According to r2SCAN, AlPt2SrTi (I-4m2) has a density of states within about 0.2 eV of the Fermi level of 0.959 states/eV per atom, a Drude plasma energy (mean over directions) of 3.013 eV, a Drude plasma energy (in the basal plane) of 3.390 eV, a Drude plasma energy (along c) of 2.060 eV, a resistivity times mean free path, ρλ (mean over directions) of 16.02 10⁻¹⁶ Ω m² and a resistivity times mean free path, ρλ (in the basal plane) of 12.64 10⁻¹⁶ Ω m². At the LAK level, Ge2TaV2Zr (P4mm) shows a density of states within about 0.2 eV of the Fermi level of 0.361 states/eV per atom. According to r2SCAN, CaSi2Al2 (P4/nmm) (on the lattice of CaGa2Al2) has a density of states within about 0.2 eV of the Fermi level of 0.492 states/eV per atom. According to vdW-DF3-opt1, PdSe (P42/mmc) (at p = 6 GPa) has a density of states within about 0.2 eV of the Fermi level of 0.311 states/eV per atom and a mean Fermi velocity of 3.034 10⁵ m/s. At the PBEsol+SOC level, Ag3Co (I4/mmm) (remark: not the ground state) shows a density of states within about 0.2 eV of the Fermi level of 1.225 states/eV per atom, a largest spin moment on one atom of 1.747 μB and a largest orbital moment on one atom, in size of 0.230 μB. According to HSE06+D3(BJ), FeS (P4/nmm) (under uniaxial strain of -1% in the [100] direction) has a density of states within about 0.2 eV of the Fermi level of 0.280 states/eV per atom, a mean Fermi velocity of 4.928 10⁵ m/s, an energy relative to the unstrained cell of 0.431 meV/atom and a uniaxial stress, positive in tension of -0.701 GPa. According to PBEsol, Laves phase Bi2Cs (remark: doubtful) has a density of states within about 0.2 eV of the Fermi level of 0.725 states/eV per atom. At the PBEsol level, Eu2Rh4AsP3 (Amm2) (remark: doubtful) shows a density of states within about 0.2 eV of the Fermi level of 0.930 states/eV per atom. At the HSE06 level, MgZrRhZn (F-43m) shows a density of states within about 0.2 eV of the Fermi level of 0.582 states/eV per atom and a mean Fermi velocity of 5.060 10⁵ m/s. According to MS-B86bl, AuSrZn (Imma) has a density of states within about 0.2 eV of the Fermi level of 0.587 states/eV per atom. At the AM05 level, CuPdSb2 (P-3m1) (in the unit cell of PdAuSb2) shows a density of states within about 0.2 eV of the Fermi level of 0.391 states/eV per atom and a mean Fermi velocity of 7.413 10⁵ m/s. According to r2SCAN, IrLa2Mg4Pd (Amm2) has a density of states within about 0.2 eV of the Fermi level of 0.559 states/eV per atom.